DFT results

Compound; Symmetry; Case; lab value; Theory; Remark; Result
ordered CdS0.5Te0.5; P3m1, no. 156; -; -; r²SCAN; -; "Hill-averaged shear modulus GH 14.95 GPa; Young's modulus E in the Hill approximation 40.60 GPa; second-order elastic constant C11 68.56 GPa; second-order elastic constant C12 39.20 GPa; second-order elastic constant C13 33.30 GPa"
RbScCuN2; P-4m2; -; -; MACE-MPA-0 (machine-learned potential); -; "Hill-averaged shear modulus GH 15.07 GPa; Young's modulus E in the Hill approximation 41.39 GPa; second-order elastic constant C11 80.77 GPa; second-order elastic constant C12 75.06 GPa; second-order elastic constant C13 22.49 GPa; second-order elastic constant C33 93.05 GPa"
CaGaN2Sc; R3m, no. 160; -; -; PET-MAD-S 1.6 (machine-learned potential); -; "Hill-averaged shear modulus GH 80.42 GPa; Young's modulus E in the Hill approximation 193.9 GPa; second-order elastic constant C11 239.1 GPa; second-order elastic constant C12 61.10 GPa; second-order elastic constant C13 41.60 GPa; second-order elastic constant C33 224.0 GPa"
Hf3N7Ti4; R-3m, no. 166; -; -; PET-MAD-S 1.6 (machine-learned potential); -; "Hill-averaged shear modulus GH 144.6 GPa; Young's modulus E in the Hill approximation 362.6 GPa; second-order elastic constant C11 423.1 GPa; second-order elastic constant C12 135.1 GPa; second-order elastic constant C13 174.2 GPa; second-order elastic constant C33 391.3 GPa"
ordered NbAs0.25P0.75; Cc, no. 9; 50% unlike-species pairs, Cc ordering; -; PET-MAD-S 1.6 (machine-learned potential); -; "Hill-averaged shear modulus GH 96.05 GPa; Young's modulus E in the Hill approximation 241.7 GPa; highest Gamma-point phonon wavenumber of the calculated cell 378.1 1/cm; ΔE vs. C2 order -1.124 meV atom⁻¹"
Mn2NbO6Ru; R3, no. 146; -; -; MACE-MPA-0 (machine-learned potential); not the ground state; "Hill-averaged shear modulus GH 48.34 GPa; Young's modulus E in the Hill approximation 131.7 GPa; second-order elastic constant C11 258.7 GPa; second-order elastic constant C12 152.1 GPa; second-order elastic constant C13 129.6 GPa; second-order elastic constant C33 161.7 GPa"
N5Sc4Y; R-3m, no. 166; -; -; SevenNet-0 (machine-learned potential); -; "Hill-averaged shear modulus GH 101.3 GPa; Young's modulus E in the Hill approximation 258.0 GPa; second-order elastic constant C11 323.6 GPa; second-order elastic constant C12 123.9 GPa; second-order elastic constant C13 119.3 GPa; second-order elastic constant C33 335.9 GPa"
GaN6Sc5; P-3m1, no. 164; -; -; MACE-MPA-0 (machine-learned potential); -; "Hill-averaged shear modulus GH 137.0 GPa; Young's modulus E in the Hill approximation 334.2 GPa; second-order elastic constant C11 406.1 GPa; second-order elastic constant C12 109.1 GPa; second-order elastic constant C13 84.44 GPa; second-order elastic constant C33 422.4 GPa"
Al4MoNi2Ru2; P3m1, no. 156; -; -; PET-OMat-S (machine-learned potential); -; "Hill-averaged shear modulus GH 16.72 GPa; Young's modulus E in the Hill approximation 48.15 GPa; second-order elastic constant C11 146.7 GPa; second-order elastic constant C12 135.4 GPa; second-order elastic constant C13 116.0 GPa; second-order elastic constant C33 174.8 GPa"
LaNaO6Sn2; Fm-3m, no. 225; at 12 GPa; -; r²SCAN; -; "Hill-averaged shear modulus GH 111.0 GPa; Young's modulus E in the Hill approximation 286.6 GPa; second-order elastic constant C11 434.6 GPa; second-order elastic constant C12 126.5 GPa; second-order elastic constant C44 88.87 GPa"
gallium antimonide; F-43m, no. 216; in the InSb lattice; "unstrained GaSb (sphalerite, F-43m): Poisson's ratio 0.3; unstrained GaSb (zincblende, F-43m): shear modulus 35.4 GPa (isotropic polycrystal average), Young's modulus 88 GPa (isotropic polycrystal average)"; PET-OMat-S (machine-learned potential); -; "Hill-averaged shear modulus GH 21.11 GPa; Young's modulus E in the Hill approximation 43.93 GPa; second-order elastic constant C11 38.37 GPa; second-order elastic constant C12 4.73 GPa; second-order elastic constant C44 24.57 GPa; Poisson's ratio (Hill) 0.041"
AgCoCu2; Cmmm, no. 65; -; -; MACE-MPA-0 (machine-learned potential); -; "Hill-averaged shear modulus GH 48.47 GPa; Young's modulus E in the Hill approximation 129.5 GPa; Poisson's ratio (Hill) 0.336; polycrystalline longitudinal elastic wave velocity vl 4.636 km/s; transverse sound velocity vt of the polycrystalline aggregate 2.306 km/s; elastic-constant Debye temperature TD 324.5 K"